Calculated properties

We ran HSE06-D3(BJ)//r²SCAN+rVV10 on the reaction Cl* + Hf(OtBu)4 → OtBu* + HfCl(OtBu)3 (Hf(OtBu)4 = tetrakis(tert-butoxo)hafnium) on Cl-covered m-HfO2(-111) (terminal: 2.3 nm⁻², bridging: 6.9 nm⁻²) (surface cell area 1.31 nm²) (remark: not checked against measurements; includes the strain of a crowded layer) and found that its E(adsorbed products) − E(separated reactants) is -1.22 eV, its reaction energy from the separated reactants to the separated products is -0.35 eV and its energy required to desorb the gaseous product is 0.87 eV. We ran rev-vdW-DF2//r²SCAN+rVV10 on the reaction Rh(acac)3 → C15H20O6Rh* + H* (by C-H scission; Rh(acac)3 = tris(acetylacetonato)rhodium) at a full inhibitor layer of aniline (bound by aniline → C6H6N* + ½ H2; 1.9 per nm²) on clean Ru(0001) (surface cell area 1.57 nm²) (remark: not checked against measurements) and found that its ΔE‡ relative to the separated reactants is -0.04 eV, its surface reaction barrier starting from the adsorbed state is 0.78 eV, its ΔE‡ shift of the TS level by the inhibitor (inhibited − uninhibited, best site on each) is 2.60 eV and its E(adsorbed products) − E(separated reactants) is -0.77 eV.